DFT results

2H-WSe₂, biaxially strained by -1% in the (0001) plane | GFN1-xTB (tight binding) | lowest optical phonon at the zone centre (negative if imaginary): 24.03 cm⁻¹
zinc-blende AlP (F-43m), -4.5% uniaxial strain along [110] | PBEsol | lowest optical phonon at the zone centre (negative if imaginary): 441.2 cm⁻¹ | mean electronic relative permittivity: 8.348 | long-wavelength refractive index (mean over directions): 2.889; vs experiment: unstrained AlP (F-43m): electronic permittivity 7.56; unstrained AlP (zincblende, F-43m): refractive index 2.85 (approximate, visible range)
CaF2-type NiSi₂, +2.4% [001] uniaxial strain, lateral dimensions fixed | GFN1-xTB (tight binding) | lowest optical phonon at the zone centre (negative if imaginary): 142.6 cm⁻¹
GeBi2Te4, sheet, -0.8% biaxial strain in its plane | PBEsol | lowest optical phonon at the zone centre (negative if imaginary): 31.72 cm⁻¹
hcp Mg (P6₃/mmc), biaxially strained by -2% in the (0001) plane | PET-OMAD-S (machine-learned potential) | lowest optical phonon at the zone centre (negative if imaginary): 133.2 cm⁻¹
Ti2InC (P63/mmc), at 12 GPa | r2SCAN | lowest optical phonon at the zone centre (negative if imaginary): 77.01 cm⁻¹
CoCl2, sheet, +2.4% biaxial strain in its plane | PET-OMat-S (machine-learned potential) | lowest optical phonon at the zone centre (negative if imaginary): 142.1 cm⁻¹
CdMgS₂ (P3m1), -0.5% uniaxial deformation along [11̄00] | PBE | lowest optical phonon at the zone centre (negative if imaginary): 63.77 cm⁻¹ | mean electronic relative permittivity: 4.895 | long-wavelength refractive index (mean over directions): 2.212
InTe (R3m) | LDA | lowest optical phonon at the zone centre (negative if imaginary): 33.94 cm⁻¹
AlRuCo₂ (Fm3̄m) | PET-OMat-S (machine-learned potential) | lowest optical phonon at the zone centre (negative if imaginary): 194.4 cm⁻¹
Co₂VGe (Fm3̄m) | SevenNet-0 (machine-learned potential) | lowest optical phonon at the zone centre (negative if imaginary): -90.65 cm⁻¹
Ga₂In₄NAs₅ (C2) | PET-OMat-S (machine-learned potential) | lowest optical phonon at the zone centre (negative if imaginary): 43.96 cm⁻¹